PET-MAD-S 1.6+D3(BJ) (machine-learned potential) run on 2H-WS2 (P63/mmc), Cl substituting for S, under +2% of biaxial strain in the (0001) plane, 1 in 16 finished: substitution energy = 0.70 eV
r2SCAN run on GaAl5N6 (P31m, #157), Pb dopant on an Al site (site 1 of 2), 1/15 substitution (remark: doubtful: it includes the strain energy of another functional's geometry) finished: substitution energy = 7.15 eV